Simulation summary

Within transition-state theory on rev-vdW-DF2//r2SCAN+rVV10 (no better than guessing on published processes), the initial uptake of tetrakis(dimethylamido)molybdenum after the inhibitor (dimethylamino)trimethylsilane (100 Pa; a layer with a one-molecule gap in each cell wherever it stays) on TiN(100) (bare) versus OH-terminated a-SiO<sub>2</sub> at 4.1 per nm² (gas-phase precursor at a pressure of 10 Pa) (remark: this method missed its lab check on sticking probabilities; first steps on ideal surfaces, not a film's selectivity; one patch of a glass that a learned potential made; the slab has a lower form; this approach missed its lab check on selectivity; uptake on SiO2 is rough; uptake on TiN(100) may be too high) is found to have a log10 of the uptake rate on TiN(100) over that on SiO2 (150 °C) of 15.7 and a log10 of the uptake rate on TiN(100) over that on SiO2 (250 °C) of 14.4.